Calculated properties

We ran r2SCAN on Ag3Ba2Ge4Li [#115] and found that its formation energy is -0.3 eV per atom.
When Zn substituting for As (9-fold site) in CaRh6As4 [P-6m2] (1 in 12) is calculated with r²SCAN+SOC (remark: doubtful: it includes the strain energy of another functional's geometry), the energy of substitution is 0.8 eV.
When As2GaIn2P [#6] is calculated with HSE06, the computed widest gap in the density of states around E_F is 0.640 eV and the computed E_LUMO − E_HOMO is 0.640 eV.
When the Se_i^{0} defect in Ac2MnO2Se2 [#2] (28-atom supercell) is calculated with HLE17, the cell spin magnetic moment is 0.013 μB and the maximum site-projected spin moment is 4.523 μB.
When Cs2Cu6S2SeTe [#8] is calculated with r2SCAN, the hole effective mass m_h* harmonically averaged over directions is 0.625 m_0 and the ΔH_mix relative to CsCu3SSe (P3m1) and CsCu3STe (P3m1) is 2.886 meV per atom.
When the (110) surface of CdSnBi2 [I-42d] (4.7 Å film) is calculated with PBEsol, the conduction band minimum below the vacuum level is 4.1 eV.
We ran r²SCAN+rVV10 on the Zn_Ga defect (site 4 of 4) in Al3Ga4N8Sc [#8] (1 out of 8) (remark: doubtful) and found that its computed widest gap in the density of states around E_F is 2.913 eV.
We ran PBEsol on the (001) surface of NbIr [Pmma] (9.6 Å film) and found that its vacuum work function is 4.4 eV.
We ran PBEsol on the Se_As defect in ordered ScAs0.5Sb0.5 [#123] (1 out of 8) and found that its energy of substitution is -1.0 eV.
We ran HSE06 on Zr3TiNb2Sn2Pb [Amm2] and found that its average DOS within approximately ±0.4 eV of the Fermi level is 0.638 states/eV per atom and its ΔH_mix relative to Zr3Ti3Sn2Pb (P-62m) and Zr3Nb3Sn2Pb (P-62m) is -21.30 meV per atom.
We ran HSE06 on the (100) face of AuTa2 [#69] (9.1 Å thick layer) and found that its computed band-gap energy is 0.0 eV.
We ran r2SCAN on Cl substituting for S (site 2 of 5) in Pb4Cd3S5Te2 [Cm] (20% Cl) and found that its lattice parameter along the a axis is 18.75 Å, its length of lattice vector b is 4.085 Å, its lattice constant c is 10.75 Å, its ⟨d⟩ from the doped site to its 6 NNs is 3.242 Å and its lattice volume change on a per-atom basis is 3.275 %.
We ran PBEsol on the (100) face of Fe2Pt3 [#43] (4.6 Å thick layer) and found that its magnetization M is 1.5 μ_B/atom.
When the Sn_Ir defect in Ir2La5O12 [#12] (1 out of 4) is calculated with r2SCAN (remark: doubtful: a missing or small moment may come from starting with too little spin, or none), the average DOS within approximately ±0.4 eV of the Fermi level is 0.310 states/eV per atom.
When a (001) film of Ba2CoN2 (about 13 Å thick (on the ordered crystal's own axes)) is calculated with PBEsol, the average DOS within approximately ±0.2 eV of the Fermi level is 0.537 states/eV per atom, the spin polarization P close to the Fermi level is 91.41 % and the maximum site-projected spin moment is 0.761 μB.
When Fe2Ge3Mn3 [#69] is calculated with PBEsol, the average volume per atom is 11 Å3/atom.
When the (110) surface of Ba2LaAu [P4mm] (13.8 Å film) is calculated with r2SCAN, the vacuum work function is 2.3 eV.
When the Pt_Cd defect in CdP2Si chalcopyrite (1 out of 10) is calculated with r²SCAN+rVV10, the energy of substitution is 0.4 eV.
When the Y_Bi defect (site 1 of 2) in rhombohedral BaBiO3 (1 out of 6) is calculated with LDA, the computed widest gap in the density of states around E_F is 0.655 eV and the computed E_LUMO − E_HOMO is 0.655 eV.
We ran r2SCAN on the (11-20) surface of V4InGaC2 [P-6m2] (4.4 Å film) (remark: doubtful) and found that its average DOS within approximately ±0.2 eV of the Fermi level is 0.414 states/eV per atom.
When the V_Ge^{0} defect (site 1 of 3) in CGe7 [#160] (32-atom simulation cell, -1.6% equibiaxial strain parallel to (111)) is calculated with LDA, the average DOS within approximately ±0.4 eV of the Fermi level is 0.274 states/eV per atom.
When a neutral O interstitial in TaPt7 [C2/m] (32-atom cell) is calculated with r2SCAN, the largest atomic shift in the host crystal is 0.335 Å.
We ran PBEsol on Cs4HITe [#107] and found that its lattice parameter along the a axis is 5.639 Å, its lattice constant c is 19.88 Å, its mass density is 4.136 g/cm³, its mean nearest-neighbour (NN) spacing is 3.299 Å and its closest atom–atom distance is 2.905 Å.
When KMo2O2Cl7 [C2/c] is calculated with PBEsol+DMFT, the largest long-lived d-shell local moment in the paramagnetic state is 0.919 μB and the highest instantaneous on-site magnetic moment of the d electrons is 1.732 μB.
We ran SCAN+rVV10 on the (010) face of Cu2GeHgSTe3 [#8] (4.2 Å thick layer) and found that its computed band-gap energy is 0.9 eV.
We ran r2SCAN on the (11-20) face of Cd2CsKP2 [#164] (4.4 Å thick layer) and found that its surface energy per unit area is 0.4 J m-2.
When the Si_Ge defect in CoGe4Ni [#69] (1 out of 16) is calculated with LDA, the average DOS within approximately ±0.4 eV of the Fermi level is 0.390 states/eV per atom.
We ran HSE06 on the Si_Sn defect in Ru2SnZr [#225] (1 out of 8) and found that its energy of substitution is -0.3 eV.
When the C_N defect in NNa3 [#221] (1 out of 8) is calculated with rMS-RPBEl (remark: doubtful: the cell isn't fully relaxed), the average DOS within approximately ±0.4 eV of the Fermi level is 0.649 states/eV per atom.
We ran PBEsol on FeScSi [#129] and found that its lattice parameter along the a axis is 3.886 Å, its lattice constant c is 6.004 Å, its mass density is 4.720 g/cm³, its mean nearest-neighbour (NN) spacing is 2.422 Å and its closest atom–atom distance is 2.284 Å.
When the (100) face of AlNaSe2 [#140] (15.1 Å thick layer) is calculated with optB86b-vdW, the IP is 6.2 eV.
When the Sr_i^{0} defect in Ga2LaSr [#2] (32-atom supercell) is calculated with PBEsol, the average DOS within approximately ±0.4 eV of the Fermi level is 0.750 states/eV per atom.